Simulation summary

When cleavage through a sheet of Mo on Co sites in the (0001) plane of Co in P63/mmc (4.78 Mo per nm² or 1 per 4 primitive cells of the plane, neutral cell, cut between atomic planes 1.98 Å apart) is calculated with r2SCAN on rescaled PBEsol geometries (remark: the same calculation in PBEsol missed its lab check), the change in relaxed work of separation per Mo atom (bulk-to-surface segregation energy, negative if embrittling) is 0.04 eV and the relative change in relaxed cleavage energy compared with the pristine crystal is 0.7 %. When (111) cleavage through a layer of substitutional Mo on Al sites in Al (aluminum) in Fm-3m (Mo coverage 3.63 atoms nm⁻² or 1 per 4 primitive 1×1 cells, no net cell charge, cleavage through a 2.30 Å interlayer gap) is calculated with PBEsol on rescaled r2SCAN geometries (remark: the same calculation in r2SCAN missed its lab check), the change in relaxed work of separation per Mo atom (bulk-to-surface segregation energy, negative if embrittling) is 0.57 eV and the relative change in relaxed cleavage energy compared with the pristine crystal is 16.8 %.